Computed values

Formula	Case	Functional	Remark	Zr 3d5/2 XPS binding energy referred to the vacuum level of the surface before adsorption and calibrated to a single measured peak [eV]
hydroxylated monoclinic ZrO2(-111) surface (4.5 bridging OH/nm²)	surface Zr atom (bonded to 6 O, and to S of the adsorbate; 1.2 Å below the adsorbate-free surface's top heavy atom) beside reacted MeSH (split into CH3S (on Zr) and H (on O)), areal coverage of 0.75 per square nanometer	r2SCAN ΔSCF on r2SCAN+rVV10 geometries	its lab check passed, but had no case like this; its calibration, in a metal, may not carry over; other products may be lower; less sure for a transition metal in a compound	186.04